DFT results

Formula & Case & Functional & Remark & Surface formation energy (mean of both faces, relative to the equally strained crystal) [J m⁻²] & Energy with respect to strain-free monoclinic bulk (P21/c) [meV per cation] & Energy of the bulk counterpart under the same strain above the strain-free bulk P21/c phase [meV per cation] & Vacuum-level difference ΔE$_{vac}$ between the two sides (absolute value) [eV] \\
\hline
unsupported 6-cation-layer HfO$_{2}$ (100) slab cleaved from the centrosymmetric orthorhombic Pbcn phase & planes indexed in a 4.9 × 5.7 × 5.2 Å lattice, strained by +1.5% along both in-plane axes, bare surfaces & PBEsol on r2SCAN+rVV10 geometries & not checked against measurements & 1.79 & 712.6 & 141.7 & 0.00 \\